Computed values

PBEsol+DMFT gives Nb3CrC4 (Pm-3m) a largest lasting magnetic moment of any d shell in the paramagnetic regime of 1.720 μ_B and a largest instantaneous d-electron local moment of 2.479 μ_B.
PBEsol+DMFT predicts that hexagonal Sr₂NiCuP₂ (P6̄m2, #187) has a largest lasting magnetic moment of any d shell in the paramagnetic regime of 0.142 μ_B, a largest instantaneous d-electron local moment of 0.954 μ_B and a m*/m_band of 1.359.
PBEsol+DMFT predicts that tetragonal ZrTiPt₂Si₂ (P4̄m2, #115) ((100) biaxial strain, ε = -0.8%) has a largest lasting magnetic moment of any d shell in the paramagnetic regime of 0.000 μ_B and a largest instantaneous d-electron local moment of 1.566 μ_B.
PBEsol+DMFT gives cubic FeRhCoSi (F4̄3m, #216) (+2% strain applied along the [001] axis) a largest lasting magnetic moment of any d shell in the paramagnetic regime of 2.684 μ_B and a largest instantaneous d-electron local moment of 2.849 μ_B.